With DFT-HSE06, we obtain for Ta substituting for W (TaW) in a sheet of WOF₃ (1 in every 4 substituted) a WF of 5.4 eV. With DFT (LDA), we obtain for the (100) Al₈Ru surface in I4/mmm (12.6 Å thick layer) a WF of 3.8 eV.